First-principles data

compound  space group  case  method  remark  result  measured
tetragonal SrRuO3  I4/mcm  (001) biaxial strain, ε = -1.6%  DFT-PBEsol  -  strain normal to the (001) plane 1.411 %  -
InF3  Pm-3m  -  HSEsol  -  calculated band gap 5.75 eV  InF3 (R-3c): band gap 8.2 eV
PbCd2SeTe2  Imm2  -  PW91  -  mean electron mass 0.35 electron masses  -
GaN  -  2D slab  PBEsol+D3(BJ)  -  electron affinity 3.03 eV  -
Cu4CoPtNi2  P4mm  -  PET-OMat-S (machine-learned potential)  -  lowest optical phonon at the zone centre (negative if imaginary) 83.57 cm⁻¹  -
SnGe2  P-3m1  -  DFT-PBEsol  -  volume 26.6 Å³ per atom  -
Sn2S3Se  Cm  (100) biaxial strain, ε = -0.75%  PBE+D3(BJ)  -  energy relative to the unstrained cell 1.136 meV/atom; mean in-plane stress, positive in tension -1.055 GPa  -
GeSc2SeTe3  Imm2  -  DFT-PBE  without LO-TO splitting  top optical phonon 224 cm⁻¹  -
Ga5P3As2  R3m  -  PET-OMAD-S (machine-learned potential)  -  volume 21.1 Å³ per atom  -
Sn3SiC4  P-43m  (001) biaxial strain, ε = +1.5%  HSE06@PBE  -  calculated band gap 2.17 eV  -
SnGe6SeTe6  Cm  -  PET-OMAD-S (machine-learned potential)  -  volume 26.2 Å³ per atom  -
Ba2TiSnO6  P4/mmm  -  DFT-r2SCAN  doubtful: it includes the strain energy of another functional's geometry  energy of formation -2.94 eV per atom  -
In2SeS  Pmn21  -  DFT-r2SCAN  -  hole mass (harmonic mean over directions) 0.679 m_e  -
TaNb2C3  Immm  -  PET-MAD-S 1.6 (machine-learned potential)  -  volume 11.3 Å³ per atom  -
ZrMoN2  P-3m1  at a pressure of 2.5 GPa  DFT-PBEsol  -  lattice constant a 2.925 Å; lattice constant c 5.795 Å; density 8.323 g/cm³; mean distance to the nearest neighbour 2.199 Å; shortest distance from N to its first shell of neighbours 2.172 Å; longest distance from N to its first shell of neighbours 2.279 Å  -
CdI2-type HfS2  -  (0001) biaxial strain, ε = +3%  optB88-vdW  -  calculated band gap 1.18 eV  unstrained HfS2 (P-3m1): band gap 1.96 eV